Simulation summary

| Crystal | Symmetry | System | Functional | Remark | Result | measured |
|---|---|---|---|---|---|---|
| chalcopyrite silver gallium selenide | I-42d, #122 | substitutional I impurity at the Se site, 1 in 16 | DFT (r2SCAN) | - | calculated largest energy gap near the Fermi level 0.745 eV; calculated HOMO-LUMO energy gap ΔE_HL 0.000 eV | undoped AgGaSe2 (I-42d): band gap = 1.8 eV |
| AlB₄P₃As₂ | R3m, #160 | substitutional Ge impurity at the P site (site 1 of 3), 1 in 12 | DFT-PBEsol | doubtful: the moment doesn't fit the electron count, so bands are partly filled on this k-mesh | total magnetic moment per cell 0.540 Bohr magnetons; largest local spin magnetic moment μ_spin 0.035 Bohr magnetons | - |
| Sr₂Ag₂ZrS₅ | C2/m, #12 | - | DFT (r2SCAN) | - | formation enthalpy -1.57 eV atom⁻¹ | - |
| B-type scandium oxide | C2/m, #12 | substitutional Ti impurity at the Sc site (site 2 of 3), 1 in 18 | DFT-PBEsol | - | total magnetic moment per cell 1 Bohr magnetons; largest local spin magnetic moment μ_spin 0.541 Bohr magnetons | - |
| MgCu₆O₈ | Fm-3m, #225 | neutral O vacancy, 30-atom cell | DFT (r2SCAN) | - | average nearest-neighbor outward relaxation at the defect site -0.061 angstrom; greatest distance moved by any host atom 0.200 angstrom | - |
| PtSeTe | P-3m1 | neutral Se-on-Pt antisite (next to 3 Se and 3 Te), 36-atom cell, from the pure elements | rVV10 | - | E_f 1.42 eV | - |
| lithium aluminum selenide(110) slab | I-42d, #122 | 4.1 Å film | DFT (r2SCAN) | - | IP 6.52 eV | - |
| Nb₄NiPdS₈ | P-1, #2 | - | DFT-PBEsol | - | bulk modulus B_0 113 GPa | - |
| SnSi₃CGe₃ | R3m, #160 | substitutional In impurity at the Sn site, 1 in 4 | DFT (r2SCAN) | - | a-axis lattice constant 3.821 angstrom; lattice parameter c 37.83 angstrom; average nearest-neighbor distance at the 3-coordinate dopant site 2.350 angstrom; change in average atomic volume -0.010 % | - |
| Ca₄Mg(100) slab | I4/m, #87 | 9.6 Å film | DFT (r2SCAN) | - | E_surf 0.62 J m-2 | - |
| Zn2HfO4 | Pbam | (010) surface, 4.8 Å film | DFT (r2SCAN) | - | freestanding-film absorptance A(589 nm) 0.000 %; freestanding-film absorptance A(193 nm) 7.635 % | - |
| Ag₃AuSb₄Te₄ | Cm, #8 | - | DFT (r2SCAN) | - | bulk modulus B_0 29 GPa | - |